Calculated properties

Q: What does r2SCAN give for CaNi2Sb (R-3m)?
A: The modulus of elasticity in shear is 34.3 GPa, the Young's modulus E is 89.3 GPa, the ν is 0.30, the density is 5.96 g/cm^3, the incompressibility K is 66.3 GPa and the universal elastic anisotropy index is 2.4.